DFT results

r²SCAN run on ScGa5As (P1, #1) finished: volume = 20.2 Å³ per atom
r²SCAN run on CuAl3O5 (P-1, #2) finished: net magnetic moment = 0.00 μB per atom
r2SCAN+U run on V2O2(AsO4) (P212121, #19) (remark: the magnetic order is undecided) finished: largest atomic moment = 1.43 μB, magnetisation = 0.35 T, lead of parallel spins over the best other order = 0.0 meV per magnetic atom
r2SCAN+U run on Cr2O3(PO4) (P1, #1) finished: calculated least direct gap = 1.31 eV
r²SCAN run on Zr7B3 (P-3m1, #164) finished: density = 6.36 g/cm³, energy above competing phases = 26 meV/atom, cohesive energy = 6.29 eV/atom, states at Fermi level = 0.60 per eV per atom
r²SCAN run on MgMnN2 (I-4) finished: largest atomic moment = 2.81 μB, magnetisation = 0.00 T, size of the spin polarisation at Fermi level = 0.00 %, lead of parallel spins over the best other order = -16.8 meV per magnetic atom
GW (G0W0@HSE06) run on cubic perovskite lead zirconate finished: calculated band gap = 3.97 eV
r²SCAN run on In7Si2 (Cmce) finished: volume = 25.4 Å³ per atom
r²SCAN run on Hf3SiC2 (P63/mmc, #194) finished: shear modulus = 137 GPa, Young's modulus = 332 GPa
r²SCAN run on NaCuHfS3 (Cmcm, #63) finished: mass that the first step gives off as S = 3.0 %
r²SCAN run on Ti2FeCoSi (C2/m, #12) finished: density = 6.10 g/cm³, energy above competing phases = 80 meV/atom, cohesive energy = 5.19 eV/atom, states at Fermi level = 0.68 per eV per atom
r²SCAN run on SrNbVO6 (P21/c, #14) finished: volume = 14.3 Å³ per atom
r²SCAN run on TaN2 (C2/m) finished: volume = 14.7 Å³ per atom
r²SCAN run on Y2Ge3N4 (P-3m1) finished: net magnetic moment = 0.00 μB per atom
r²SCAN run on LiScO2 (lithium scandate) (Pnma, #62) finished: volume = 10.1 Å³ per atom
r2SCAN+rVV10 run on CuSc2TeO6 (Cm, #8) finished: density = 5.24 g/cm³, energy above competing phases = 99 meV/atom, cohesive energy = 5.60 eV/atom, states at Fermi level = 0.04 per eV per atom